Computed values

formula & space group & theory & result \\
\hline
RbNa2Np3S8 & Cm & HSE06 & calculated least direct gap 1.37 eV \\
Sc$_4$MnAg$_3$ & P4/mmm, #123 & r2SCAN & states at the Fermi level 0.86 per eV per atom \\
Zr$_6$CoPd & I4/mmm, #139 & r2SCAN & electrons per atom (filled shells, Zr 4d) 3.1; band centre from the Fermi level (filled shells, Zr 4d) -1.51 eV; electrons per atom (filled shells, Co 3d) 7.8; band centre from the Fermi level (filled shells, Co 3d) -2.24 eV; electrons per atom (filled shells, Pd 4d) 9.2; band centre from the Fermi level (filled shells, Pd 4d) -3.95 eV \\
V$_8$N & P4$_2$/mnm, #136 & r2SCAN & reflectance (450 nm) 54 %; reflectance (550 nm) 53 %; reflectance (633 nm) 57 %; reflectance (650 nm) 58 % \\